Simulation summary

## monoclinic PbZn₂HgSe₂Te₂ in Cm
r²SCAN results
shear sound speed (polycrystalline): 1.318 km s⁻¹
ΘD (elastic): 141.7 K

## monoclinic Sr₂Ca₂Mg₂Sb₃As in Cm
PBEsol results
shear sound speed (polycrystalline): 2.331 km s⁻¹
ΘD (elastic): 248.8 K

## monoclinic Sc₂Ge₂S₇ in C2/m
PBEsol results
shear sound speed (polycrystalline): 2.815 km s⁻¹
ΘD (elastic): 331.1 K

## Y5ScWO12 in P1
PBEsol results
shear sound speed (polycrystalline): 3.504 km s⁻¹
ΘD (elastic): 496.0 K

## InGa2AlP3Sb in Cm
GFN1-xTB (tight binding) results
shear sound speed (polycrystalline): 2.551 km s⁻¹
ΘD (elastic): 295.3 K

## tetragonal Cr₂Pt₃ in I4/mmm
r²SCAN results
remark: doubtful: it relaxed to a cell whose proportions differ from the given one's by over 8%
shear sound speed (polycrystalline): 2.304 km s⁻¹
ΘD (elastic): 312.7 K

## Mg3Ta2NbPt6 in Cmmm
SevenNet-l3i5 (machine-learned potential) results
shear sound speed (polycrystalline): 1.679 km s⁻¹
ΘD (elastic): 220.0 K

## Li2InAlSeS3 in Cm
PET-MAD-S 1.6 (machine-learned potential) results
shear sound speed (polycrystalline): 2.618 km s⁻¹
ΘD (elastic): 311.0 K

## triclinic Ga₃Bi₃Te₄Se₂ in P1̄
MACE-MPA-0 (machine-learned potential) results
shear sound speed (polycrystalline): 1.533 km s⁻¹
ΘD (elastic): 162.3 K

## tetragonal RhCuAl₂ in P4/mmm
PBEsol results
shear sound speed (polycrystalline): 2.972 km s⁻¹
ΘD (elastic): 421.9 K

## monoclinic Li₂Ga₂SeS₃ in C2
SevenNet-0 (machine-learned potential) results
shear sound speed (polycrystalline): 2.377 km s⁻¹
ΘD (elastic): 284.4 K

## monoclinic Sr₆SeTe₅ in C2/m
PBEsol results
shear sound speed (polycrystalline): 2.154 km s⁻¹
ΘD (elastic): 217.5 K

## rhombohedral SrCa₃Rh₆Zn₂ in R3m
PET-OMat-S (machine-learned potential) results
shear sound speed (polycrystalline): 2.309 km s⁻¹
ΘD (elastic): 291.0 K

## tetragonal ordered AlP₀.₈As₀.₂ in I4̄m2
PBEsol results
shear sound speed (polycrystalline): 4.095 km s⁻¹
ΘD (elastic): 492.5 K

## NbVO5 in Ama2
HSE06 results
shear sound speed (polycrystalline): 1.960 km s⁻¹
ΘD (elastic): 243.8 K

## triclinic Rb₃LuBr₅Cl in P1
PBEsol results
shear sound speed (polycrystalline): 1.123 km s⁻¹
ΘD (elastic): 111.8 K

## VWRhPt in Pmmm
GAM results
shear sound speed (polycrystalline): 3.214 km s⁻¹
ΘD (elastic): 434.9 K

## orthorhombic Cd₂HgZnSTe₃ in Amm2
PET-OMat-S (machine-learned potential) results
shear sound speed (polycrystalline): 1.574 km s⁻¹
ΘD (elastic): 165.3 K

## tetragonal Cs₂Li₄BrCl₅ in I4̄2m
HISS+SOC results
shear sound speed (polycrystalline): 1.931 km s⁻¹
ΘD (elastic): 216.6 K

## hexagonal MgCo₅ in P6̄2m
PBEsol results
shear sound speed (polycrystalline): 2.878 km s⁻¹
ΘD (elastic): 427.6 K

## monoclinic CuCN₂ in P2₁/c
r2SCAN+rVV10 results
shear sound speed (polycrystalline): 2.857 km s⁻¹
ΘD (elastic): 443.7 K

## tetragonal Pt₂FePd₅ in I4/mmm
PET-OMat-S (machine-learned potential) results
shear sound speed (polycrystalline): 2.107 km s⁻¹
ΘD (elastic): 284.8 K

## orthorhombic SnPtSe₄ in Imma
r²SCAN results
shear sound speed (polycrystalline): 1.950 km s⁻¹
ΘD (elastic): 218.5 K

## monoclinic SnCSi₆ in Cm
GFN1-xTB (tight binding) results
shear sound speed (polycrystalline): 3.505 km s⁻¹
ΘD (elastic): 430.2 K